Calculated properties

According to PBEsol ΔSCF on r2SCAN+rVV10 geometries, a surface O atom (bonded to 2 Si; 2.6 Å below the surface's top heavy atom; one of 10 alike) of α-quartz SiO2(10-10) with 7.6 vicinal silanols per nm² (remark: its lab check passed, but had no case like this) has a core-level O 1s binding energy (from the vacuum level, calibrated to one measured line) of 538.08 eV and a core-level O 1s binding-energy shift (relative to the substrate's own line) of 0.00 eV.
At the r2SCAN ΔSCF on r2SCAN+rVV10 geometries level, an O atom (in C5H9O2; bonded to C, and to Hf of the surface; one of 2 alike) of reacted tBuCOOH (split into C5H9O2 (on Hf) and H (on O)) on hydroxylated (-111) face of monoclinic-phase HfO2 bearing 2.3 terminal and 2.3 bridging OH groups per square nanometer (coverage 0.76 per nm²) (remark: its lab check passed, but had no case like this; other products may be lower) shows a core-level O 1s binding energy (from the vacuum level of the adsorbate-free surface, calibrated to one measured line) of 537.10 eV, a core-level O 1s binding-energy shift (relative to the substrate's own line) of 1.90 eV, an initial-state part of the O 1s shift (relative to the substrate's own line) of 0.92 eV and a final-state (screening) part of the O 1s shift (relative to the substrate's own line) of 0.98 eV.